DFT results

According to r2SCAN on r2SCAN+rVV10 geometries, a surface Mo atom (bonded to O and 10 Mo, and to Cl of the adsorbate; 1.1 Å below the adsorbate-free surface's top heavy atom; one of 4 alike) beside reacted TaCl5 (split into Cl4Ta (on Mo and O) and Cl (on Mo)) on O(2×1)/Mo(110) with threefold-hollow adsorption at θ_O = 0.5 (coverage 0.89 × 10¹⁴ cm⁻²) (remark: other products may be lower) has a ground-state q_Bader(Mo) of 0.51 e, a Bader atomic charge q(Mo) in the core-hole final state, hole charge counted of 0.07 e and a spread of initial-state Mo 3d5/2 binding-energy shifts over like sites (maximum minus minimum) of 0.21 eV.